Computed values

crystal  space group  case  method  remark  result
monoclinic Ba₃In₂As₂P₂  Cm, monoclinic  -  HSE06  -  shortest distance from Ba to its first shell of neighbours 3.130 Å; longest distance from Ba to its first shell of neighbours 3.799 Å
orthorhombic Ba₂Sc₂O₅  Pbam, orthorhombic  -  HSE06  doubtful: two programs disagree under PBEsol  shortest distance from Ba to its first shell of neighbours 2.674 Å
BaSrZrTaO6  P4/nmm  +2.25% shear strain between [001] and [110]  r2SCAN  doubtful: the cell may not be fully relaxed  shortest distance from Ba to its first shell of neighbours 2.902 Å
BaSrNi2Sn2  Cm  -  r2SCAN  doubtful  shortest distance from Ba to its first shell of neighbours 2.975 Å; longest distance from Ba to its first shell of neighbours 2.975 Å
monoclinic Ba₃Ag₂Sb₄  C2/m, monoclinic  -  r2SCAN  -  shortest distance from Ba to its first shell of neighbours 3.569 Å; longest distance from Ba to its first shell of neighbours 3.829 Å
monoclinic Ba₂SnTe₃  C2/c, monoclinic  -  HSE06  -  shortest distance from Ba to its first shell of neighbours 3.460 Å; longest distance from Ba to its first shell of neighbours 3.515 Å